Calculated properties

- Ru(0001) surface with a 1/4 ML p(2×2) oxygen adlayer in hcp hollow sites, surface Ru atom (bonded to 9 Ru, and to Cl of the adsorbate; 1.2 Å below the adsorbate-free surface's top heavy atom; one of 2 alike) beside reacted PCl3 (split into ClP (on O and Ru) and 2 × Cl (on Ru)), adsorbed at a surface density of 0.99 × 10¹⁴ per cm²: r²SCAN ΔSCF on r²SCAN+rVV10 geometries (remark: its lab check passed, but had no case like this; other products may be lower) Ru 3d5/2 XPS peak position on a Fermi-referenced binding-energy scale calibrated with one measured line 279.54 eV, E_B(Ru 3d5/2) − E_B(substrate Ru 3d5/2) -0.45 eV, Ru 3d5/2 BE shift from the substrate line (initial-state part only) -0.39 eV, ΔBE_final(Ru 3d5/2) vs. substrate peak -0.06 eV